| Crystal | Space group | System | Method | Remark | Result |
|---|---|---|---|---|---|
| InMe3 adsorbed on β-Si3N4(10-10) with 4.5 NH2 and 4.5 NH per nm² | - | coverage 0.76 per nm², intact | rev-vdW-DF2//r2SCAN+rVV10 | not checked against measurements | adsorption energy (negative if bound) -1.10 eV |
| gaseous ZnMe(OSiMe3) | - | name: methyl(trimethylsiloxo)zinc | binary-encounter-Bethe (BEB) theory on Hartree-Fock orbitals with an ωB97M-V threshold | this method missed its lab check | peak total electron-impact ionization cross section 19.1 Å² |
| amorphous indium gallium zinc oxide with an atomic ratio of In:Ga:Zn = 1:4:1 | - | Ga atom (bonded to 4 O; 3.74 Å from the defect) at an O vacancy holding one H (charge +1; as H on metal; the missing O was bonded to 2 Ga and 1 Zn; nearest metals Ga at 1.9 Å, Ga at 1.9 Å, Zn at 2.3 Å, Zn at 3.6 Å and Zn at 3.7 Å) | r2SCAN meta-GGA | such values missed their lab check; a learned potential made the glass | quadrupole coupling C_Q of ⁷¹Ga 22.0 MHz; field-gradient asymmetry η 0.08 |
| VSi2 | P6222 | interstitial P, under 1 bar each of PH3 and H2, if no compound forms | r2SCAN+rVV10 on rescaled r2SCAN geometries | not checked against measurements | log10 of the solubility in P atoms per host atom (100 °C) -51.8; log10 of the solubility in P atoms per host atom (400 °C) -28.7; log10 of the solubility in P atoms per host atom (800 °C) -17.9 |
| gas-phase reaction Hf(MeCp)2(CH3)2 + cyclo[NHSiH2NHSiH2] → Hf(NHSiH2NHSiH2CH3)(MeCp)2(CH3) | - | second reactant: a molecular model of a silazane ring of two Si; surface modeled: silicon nitride | transition-state theory with Eckart tunneling on PBE0-D3(BJ)//ωB97X-D3(BJ) | not checked against measurements; a structure keeps a stray imaginary mode | log10 of the rate constant in cm³ molecule⁻¹ s⁻¹ (100 °C, high-pressure limit) -24.0; log10 of the rate constant in cm³ molecule⁻¹ s⁻¹ (200 °C, high-pressure limit) -22.7; log10 of the rate constant in cm³ molecule⁻¹ s⁻¹ (300 °C, high-pressure limit) -21.7; log10 of the rate constant in cm³ molecule⁻¹ s⁻¹ (400 °C, high-pressure limit) -21.1 |
| hydroxylated rutile SnO$_{2}$(110) with 4.7 on-top OH and 4.7 bridging OH per square nanometre | - | reaction O-SnBr3* + H2O → O-SnBr2(OH)* + HBr (co-reactant's ligand exchange; following O-H* + SnBr4 → O-SnBr3* + HBr; the grafted Sn is bonded to one O and one OH of the surface), 1.29 nm² simulation cell | transition-state theory on r2SCAN+rVV10 | this method missed its lab check on barriers; sensitive to the slab's thickness; the products lie above the transition state | log10 of the rate of crossing the barrier in s⁻¹ (from the gas at 1 Torr, per free site, 100 °C) 0.0; log10 of the rate of crossing the barrier in s⁻¹ (from the gas at 1 Torr, per free site, 200 °C) 0.3; log10 of the rate of crossing the barrier in s⁻¹ (from the gas at 1 Torr, per free site, 300 °C) 0.5; log10 of the rate of crossing the barrier in s⁻¹ (from the gas at 1 Torr, per free site, 400 °C) 0.7; log10 of the rate constant of crossing the barrier in s⁻¹ (from the adsorbed state, 100 °C) 2.0; log10 of the rate constant of crossing the barrier in s⁻¹ (from the adsorbed state, 200 °C) 4.2 |
| wurtzite AlN | - | Mg$_{Al}$-S$_{N}$ associate, net charge 0 e | r2SCAN meta-GGA | such values missed their lab check, which had only other elements | initial-state Al 2p binding-energy shift from the perfect crystal (mean over 3 atoms 2.8 Å from the defect's centre) 0.29 eV; initial-state Al 2p binding-energy shift from the perfect crystal (mean over 2 atoms 3.2 Å from the defect's centre) -0.23 eV; initial-state Al 2p binding-energy shift from the perfect crystal (mean over 3 atoms 3.7 Å from the defect's centre) -0.20 eV; initial-state Al 2p binding-energy shift from the perfect crystal (one atom 4.3 Å from the defect's centre) 0.37 eV |
| (110) surface of ZnF$_{2}$ | - | ligand transfer F* + SiCl3(CH3) → Cl* + SiFCl2(CH3), which hands Cl to a top Zn atom (originally bonded to 5 F), in-plane supercell area: 1.65 nm2 | HSE06-D3(BJ)//r2SCAN+rVV10 | r2SCAN+rVV10 missed its lab check on barriers | activation barrier (from the adsorbed state) 0.78 eV; transition-state energy (relative to the separated reactants) -0.16 eV; reverse barrier (from the adsorbed products) 1.01 eV |
| H-terminated 4H-SiC(0001) with one H per surface Si | - | reaction Si-H* + AlMe3 → Si-AlMe2* + CH4 (ligand exchange on a hydrogen-ended surface), computational cell spanning 0.98 nm^2 | RPBE//r2SCAN+rVV10 | not checked against measurements; on the hexagonally stacked one of this polytype's two terraces | activation barrier (from the adsorbed state) 1.81 eV; transition-state energy (relative to the separated reactants) 2.04 eV; reverse barrier (from the adsorbed products) 1.83 eV; overall barrier (largest rise from any state to a later one, desorption included) 2.04 eV |
| Ga-Zn-O in the amorphous phase (Ga:Zn at. ratio 1:5) | - | Zn atom (bonded to 4 O; 3.90 Å from the defect) at interstitial H (charge -1; as H on metal; nearest metals Zn at 1.7 Å, Zn at 1.8 Å, Zn at 2.8 Å, Zn at 3.3 Å and Zn at 3.4 Å) | HSE06 on r2SCAN geometries | such values missed their lab check; a learned potential made the glass; usually not the lowest form at this charge | quadrupole coupling C_Q of ⁶⁷Zn -26.4 MHz |
| γ-InSe (R3m) doped with Cd on 6.25% of the In sites (1.1×10²¹ cm⁻³) | - | bulk layered material, dopants in the neutral charge state, periodically repeated, on the site beside 3 Se and 1 In below the midplane of its layer (along z), pristine-host r2SCAN+rVV10 cell, 3m point symmetry, without SOC | LAK on r2SCAN+rVV10 geometries | the same calculation in HSE06 missed its lab check; another form is close in energy, and other methods may prefer it | theoretical change in the band gap (undoped host with as many holes in jellium) 0.022 eV; rise of the absorption edge (undoped host with as many holes in jellium) 0.899 eV; optical effective mass (undoped host with as many holes in jellium) 0.680 m_e; unscreened plasma energy (undoped host with as many holes in jellium) 1.47 eV |
| amorphous Ga-Zn oxide (Ga:Zn = 2:1) | - | O atom (neighbours Ga at 1.85 Å (which has 4 O), Ga at 1.85 Å (4 O), Zn at 2.02 Å (4 O)), defect-free, quenched sample 4, 1 eV broadening, energy scale calibrated to ZnO's measured peak | r2SCAN with half a core hole | not checked against measurements; a learned potential made the glass | peak cross-section of the O K-edge absorption (1st of 3 peaks) 0.93 Mb; peak cross-section of the O K-edge absorption (2nd of 3 peaks) 1.27 Mb; peak cross-section of the O K-edge absorption (3rd of 3 peaks) 0.51 Mb |
| theta-Al$_{2}$O$_{3}$ | - | N$_{O}$-H$_{i}$ associate, energetically preferred configuration in each charge state | DD-r2SCAN | the pair may not be bound; not checked against measurements | lowest principal value of the elastic dipole (positive if it expands the crystal) (charge +2, Fermi level at the valence band top) -7.3 eV; middle principal value of the elastic dipole (positive if it expands the crystal) (charge +2, Fermi level at the valence band top) 11.6 eV; highest principal value of the elastic dipole (positive if it expands the crystal) (charge +2, Fermi level at the valence band top) 17.3 eV |
| zinc-blende ZnSe | F-43m | interstitial H, net spin 0 μB at charge +1 and 1 μB at charge 0 | r2SCAN meta-GGA | one charge is never the lowest (negative U) | mass-weighted displacement ΔQ between the charge states (+1/0) 8.03 amu^½ Å; largest displacement of an atom between the charge states (+1/0) 2.38 Å |
| gaseous GeH3(NiPr2) | - | name: (diisopropylamino)germane | binary-encounter-Bethe (BEB) theory on G0W0 levels//ωB97X-D3(BJ) | this method missed its lab check | peak total electron-impact ionization cross section 24.9 Å² |
| baddeleyite-type HfO$_{2}$ | - | W$_{Hf}$-Zr$_{Hf}$ associate, charge +1, spin 1/2, about C1 symmetry, nucleus: Zr with 7 O at 2.04 to 2.29 Å, part of the defect, 3.45 Å from the atom with the most spin | r2SCAN on HSE06 geometries | hardly checked against measurements for such a metal; the isotropic part is numerically unsure by about 3 MHz; the isotropic part lacks core polarization; in a test radical the isotropic part was over 25% off the all-electron value | isotropic ⁹¹Zr hyperfine coupling a -1.42 MHz |
| reactant complex (RC) for ZrCl$_{4}$ + CH$_{3}$CH(CH$_{3}$)OH → Zr(CH$_{3}$CH(CH$_{3}$)O)Cl$_{3}$ + HCl (protolysis, gas phase) | - | multiplicity: singlet | ωB97M-V//ωB97X-D3(BJ) | not checked against measurements | enthalpy at 298 K relative to the separated reactants -89.1 kJ/mol |
| an O vacancy in amorphous In-Zn oxide (In:Zn = 1:2) | - | 156-atom sample no. 5, Fermi level at the conduction band minimum, against ½O2 | HISS | a learned potential made the glass; not checked against measurements | formation energy at the most stable site (charge +2) 2.38 eV |
| amorphous indium gallium zinc oxide with an atomic ratio of In:Ga:Zn = 2:1:3 | - | O atom (bonded to 2 In and 1 Zn; 3.78 Å from the defect) at interstitial H (charge -1; as a hydroxyl; nearest metals Zn at 2.5 Å, Zn at 2.5 Å, In at 2.7 Å, Ga at 2.7 Å and Zn at 3.2 Å) | LAK on r2SCAN geometries | such values missed their lab check; a learned potential made the glass; it may ionize in a larger cell; metals trap two of the electrons, and in HSE06 such forms are almost never as stable as charge +1 | quadrupole coupling C_Q of ¹⁷O 4.65 MHz |
| CoSi | P2$_{1}$3, No. 198 | Br$_{i}$, at 1 bar Br$_{2}$, assuming no compound formation | RPBE on rescaled r2SCAN geometries | not checked against measurements; the small cell strains the interstitial, raising its energy | log10 of the solubility in Br atoms per host atom (100 °C) -143.9; log10 of the solubility in Br atoms per host atom (400 °C) -81.9; log10 of the solubility in Br atoms per host atom (800 °C) -53.1 |
| polar orthorhombic HfO$_{2}$ (space group 29) with cation-site Mg at 6.25% and compensating O vacancies on 3.12% of the O sublattice | - | (111)-oriented film at 0% epitaxial strain, biaxial, one Hf$_{30}$Mg$_{2}$O$_{62}$ special quasirandom structure, uniform switching through the Pbcm phase, oxygen ions passing through the cation planes | DFT (PBEsol) | the same calculation in r2SCAN+rVV10 missed its lab check; real films switch at far lower fields | intrinsic coercive field from the path's steepest slope (forward) 21.4 MV/cm; intrinsic coercive field from the path's steepest slope (backward) 18.0 MV/cm |
| lanthanum in place of an tantalum atom in amorphous TaB$_{2}$ | - | mean value over the sites sampled | RPBE on r2SCAN geometries | not checked against measurements; a learned potential made the glass; other atoms move most in some hops; only 2 sites gave a value; sites were chosen for an easy hop of the host's atom | barrier to hop into a neighbouring Ta vacancy 0.97 eV |
| CH$_{3}$ adsorbed on the Mo(321) surface precovered with 6.3 × 10^14 I atoms/cm² | - | periodic surface cell of 1.11 square nanometres | r2SCAN+rVV10//rev-vdW-DF2 | the same calculation in rev-vdW-DF2 missed its lab check on clean surfaces | adsorption energy (negative if bound) -2.10 eV; change in adsorption energy from the clean surface (positive if weaker) 0.73 eV |
| gaseous Ru(NH2)Cl3 | - | - | ωB97M-V//ωB97X-D3(BJ) | - | energy of the triplet relative to the singlet 27.1 kJ/mol |
| Ge-I | - | Al$_{Ge}$-S$_{Ge}$ associate, overall spin moment 1 μB when the defect charge is 0, 0 μB when it is -1 | HISS | it has rearranged away from the named sites; this method missed its lab check | transition level above valence band (0/-1) 0.86 eV; transition level below conduction band (0/-1) 0.21 eV |
| zinc-blende InP | F-43m, No. 216 | S$_{P}$-Vac$_{In}$ associate, energetically preferred configuration in each charge state | HSE06 hybrid DFT | the spin is unsure; it may have changed its form | transition level above the valence band top at -2% biaxial strain in the (001) plane in the most favourable orientation (0/-1) 0.306 eV |
| zinc-blende GaAs | F-43m | Zr on Ga's site, charge 0, spin 1/2, about D2 symmetry, nucleus: Ga with 4 As at 2.44 to 2.46 Å, 4.05 Å from the atom with the most spin, mean of 4 alike | PBEsol on HSE06 geometries | the isotropic part lacks core polarization | isotropic ⁶⁹Ga hyperfine coupling a 129 MHz; axial ⁶⁹Ga hyperfine coupling b (A∥ = a + 2b) 1.84 MHz |
| interstitial O near the interfaces of ZrO$_{2}$ on an interfacial SiO$_{2}$ layer on Si(001) | - | 4.7 Å into the amorphous ZrO2 from interface 3, the second interface of SiO2 with ZrO2, bonded to 1 Si + 2 Zr at charge -2 | TASK | one site in one model; shallow levels aren't counted; includes a wider rearrangement of the stack; the defect moves or rebonds away from this site | stable charge across the gap of Si -2 e |
| the aqueous oxidation of the Si-Si bond of Si(OH)3-SiH2CH3 (a cluster model of carbon-doped silicon) by HO2⁻ | - | 3 further explicit waters, etchant at 1 mol/L, multistep oxidation | PBE0-D3(BJ)/SMD//B3LYP-D4 | this method missed its lab check | Gibbs energy of the reactant complex relative to the separated reactants (25 °C) -15.9 kJ/mol; Gibbs energy of the first transition state relative to the separated reactants (Si-O forms, 25 °C) 31.4 kJ/mol; Gibbs energy of the intermediate relative to the separated reactants (adduct, 25 °C) 10.4 kJ/mol; Gibbs energy of the second transition state relative to the separated reactants (Si-O forms, Si-Si breaks, O-O breaks and H transfer, 25 °C) 26.1 kJ/mol; Gibbs energy of the product complex relative to the separated reactants (25 °C) -549.9 kJ/mol |
| bare α-quartz SiO2(0001), closed by siloxane bridges | - | reaction SiH2(NEt2)2 → SiH2(NEt2)* + NEt2* (dissociative adsorption), 1.44 nm² cell | r2SCAN+rVV10 | - | zero-point correction to the adsorption energy before reaction 0.00 eV |
| anatase TiO$_{2}$:Nd,F (1 Nd replacing Ti, 1 F replacing O, 16-formula-unit cell) | - | lowest in energy of the arrangements tried, cell shape and volume relaxed, space group P1, parent anatase cell axes with a ≤ b | r2SCAN+rVV10 | this method missed its lab check; the cell is polar, so this may be a frozen ferroelectric's response | soft-mode frequency along a 255 cm-1; soft-mode frequency along b 241 cm-1; soft-mode frequency along c 315 cm-1; soft-mode share of the ionic permittivity along a 0.53; soft-mode share of the ionic permittivity along b 0.31; soft-mode share of the ionic permittivity along c 0.15 |
| bare MgO(100) | - | surface Mg atom (bonded to 4 O, and to 2 F of the adsorbate; level with the adsorbate-free surface's top heavy atom; one of 2 alike) beside reacted hexafluorobutadiene (split into C4F5 (on Mg and O) and F (on Mg)), coverage 0.71 per nm² | r2SCAN on r2SCAN+rVV10 geometries | other products may be lower | Bader charge of Mg (ground state) 1.69 e; Bader charge of Mg (with the core hole, counting its charge) 2.31 e; range of the initial-state Mg 2p3/2 shifts over the like atoms (highest less lowest) 0.07 eV |